formula & case & theory & remark & initial-state contribution to the In 1s binding energy shift from the average over In atoms in the defect-free film [eV] & initial-state In 1s core-level shift (CLS) from the same atom's binding energy in the pristine structure [eV] \\
\hline
InGaZnO4 (amorphous, quench rate = 270 K/ps) & In atom (bonded to 5 O; 2.80 Å from the defect) at an O vacancy holding one H (charge -1; as H on metal; the missing O was bonded to 2 In and 1 Ga; nearest metals Zn at 1.5 Å, In at 1.9 Å, Zn at 2.1 Å, Zn at 2.6 Å and Ga at 3.0 Å) & r2SCAN & not checked against measurements; a learned potential made the glass; metals trap two of the electrons, and in HSE06 such forms are almost never as stable as charge +1; includes a lasting rearrangement of the glass; without the cell's charged background, about 0.2 eV higher per unit of positive charge; with the core hole its sign may differ & 0.15 & 0.17 \\
In-Ga-Zn oxide (amorphous, 2:1:1 metal atomic ratio) & In atom (bonded to 6 O; to 5 O without the defect; 3.68 Å from the defect) at interstitial H (charge -1; as H on metal; nearest metals Ga at 1.6 Å, Zn at 2.4 Å, In at 2.7 Å, In at 3.3 Å and In at 3.3 Å) & r2SCAN & not checked against measurements; a learned potential made the glass; usually not the lowest form at this charge; without the cell's charged background, about 0.2 eV higher per unit of positive charge; with the core hole its sign may differ & -0.27 & -0.48 \\
amorphous In-Ga-Zn oxide (In:Ga:Zn = 5:1:6) & In atom (bonded to 4 O; to 5 O without the defect; 2.40 Å from the defect) at an O vacancy (charge 0; the missing O was bonded to 1 In, 1 Ga and 1 Zn; nearest metals Ga at 1.5 Å, Zn at 1.7 Å, In at 2.4 Å, Zn at 3.2 Å and In at 3.7 Å) & r2SCAN & not checked against measurements; a learned potential made the glass; with the core hole its sign may differ & -0.11 & 0.16 \\